[transition-state theory on HSE06-D3(BJ)//r2SCAN+rVV10] amorphous SiO2 with 4.1 OH/nm², reaction O-H* + Mo(MeCp)(CO)2(NO) → O-Mo(CO)2(NO)* + MeCpH (Mo(MeCp)(CO)2(NO) = dicarbonyl(methylcyclopentadienyl)(nitrosyl)molybdenum) at a full inhibitor layer of bis(dimethylamino)dimethylsilane (bound by SiMe2(NMe2)2 + H* → SiC4H12N* + C2H7N; 2.1 per nm²), less one molecule per cell,, supercell area 1.45 nm², p_gas = 10 Pa (remark: not checked against measurements; a higher saddle may lie on the way; an unconfirmed saddle; one patch of a glass that a learned potential made; the reference layer relaxed to a lower form; the slab has a lower form; with estimated vibrations): log10 of the net rate per site in s⁻¹ at 150 °C, for this reaction in the absence of competing ones = -13.8, log10 of the net rate per site in s⁻¹ at 250 °C, for this reaction in the absence of competing ones = -11.6, log10 of the net rate per site in s⁻¹ at 350 °C, for this reaction in the absence of competing ones = -10.0
[transition-state theory on optB88-vdW//r2SCAN+rVV10] bare TiN(100) slab, reaction [C2H3O2]* + Ru(EtCp)(NC4H4) → EtCp* + [C2H3O2]Ru(NC4H4)* (Ru(EtCp)(NC4H4) = (ethylcyclopentadienyl)(pyrrolyl)ruthenium) at a full inhibitor layer of acetic acid (bound by AcOH → C2H3O2* + ½ H2; 5.6 per nm²), supercell area 1.78 nm², p_gas = 10 Pa (remark: not checked against measurements; from a constrained structure, not a true saddle; its electronic state is in doubt; the final products' energy is unknown; with estimated vibrations): log10 of the net rate per site in s⁻¹ at 150 °C, for this reaction in the absence of competing ones = -54.0, log10 of the net rate per site in s⁻¹ at 250 °C, for this reaction in the absence of competing ones = -43.9, log10 of the net rate per site in s⁻¹ at 350 °C, for this reaction in the absence of competing ones = -37.0
[transition-state theory on rev-vdW-DF2//r2SCAN+rVV10] clean (110) surface of tungsten, reaction Hf(OiPr)4 → Hf(OiPr)3* + OiPr* (Hf(OiPr)4 = tetraisopropoxohafnium) at a full inhibitor layer of butanethiol (bound by BuSH → C4H9S* + ½ H2; 6.1 per nm²), less one molecule per cell,, supercell area 1.48 nm², p_gas = 10 Pa (remark: not checked against measurements; from a constrained structure, not a true saddle; the final products' energy is unknown; the reference layer relaxed to a lower form; with estimated vibrations): log10 of the net rate per site in s⁻¹ at 150 °C, for this reaction in the absence of competing ones = -70.1, log10 of the net rate per site in s⁻¹ at 250 °C, for this reaction in the absence of competing ones = -57.8, log10 of the net rate per site in s⁻¹ at 350 °C, for this reaction in the absence of competing ones = -49.5
[transition-state theory on rev-vdW-DF2//r2SCAN+rVV10] amorphous HfO2 with 6.7 OH per nm², reaction [C8H17O3P]H* + Hf(NMe2)4 → [C8H17O3P]Hf(NMe2)3* + HNMe2 (Hf(NMe2)4 = tetrakis(dimethylamido)hafnium) at a full inhibitor layer of octylphosphonic acid (bound by OctPO3H2 + OH* → PC8H17O3* + H* + H2O; 5.0 per nm²), less one molecule per cell,, 1.19 nm² cell, gas at 10 Pa (remark: not checked against measurements; from a constrained structure, not a true saddle; one patch of a glass that a learned potential made; the final products' energy is unknown; the reference layer relaxed to a lower form; with estimated vibrations): log10 of the net rate per site in s⁻¹ at 150 °C, for this reaction in the absence of competing ones = -59.2, log10 of the net rate per site in s⁻¹ at 250 °C, for this reaction in the absence of competing ones = -49.4, log10 of the net rate per site in s⁻¹ at 350 °C, for this reaction in the absence of competing ones = -42.7
[transition-state theory on rev-vdW-DF2//r2SCAN+rVV10] clean (111) surface of copper, reaction Ru(acac)2(CO)2 → Ru(acac)(CO)2* + acac* (Ru(acac)2(CO)2 = bis(acetylacetonato)dicarbonylruthenium), supercell area 1.48 nm², p_gas = 10 Pa (remark: this method missed its lab check on sticking probabilities; a higher saddle may lie on the way; the adsorbed molecule has a nearly broken bond; the product can fall back, so it assumes a further step that takes 1 s): log10 of the net rate per site in s⁻¹ at 150 °C, for this reaction in the absence of competing ones = 1.0, log10 of the net rate per site in s⁻¹ at 250 °C, for this reaction in the absence of competing ones = -1.9, log10 of the net rate per site in s⁻¹ at 350 °C, for this reaction in the absence of competing ones = -3.9, log10 of the net rate per site in s⁻¹ at 450 °C, for this reaction in the absence of competing ones = -5.2
[transition-state theory on rev-vdW-DF2//r2SCAN+rVV10] clean (0001) surface of ruthenium, reaction RuO4 → RuO4* (between the inhibitors) at a full inhibitor layer of butanoic acid (bound by nPrCOOH → C4H7O2* + ½ H2; 6.3 per nm²), less one molecule per cell,, supercell area 1.57 nm², p_gas = 10 Pa (remark: not checked against measurements; from a constrained structure, not a true saddle; its electronic state is in doubt; the adsorbed precursor is ionized, so this holds only at about one per cell; the inhibitors move aside, over an unknown barrier; the top may be a constrained point on the way into the layer; with estimated vibrations): log10 of the net rate per site in s⁻¹ at 150 °C, for this reaction in the absence of competing ones = -1.1, log10 of the net rate per site in s⁻¹ at 250 °C, for this reaction in the absence of competing ones = -0.8, log10 of the net rate per site in s⁻¹ at 350 °C, for this reaction in the absence of competing ones = -0.6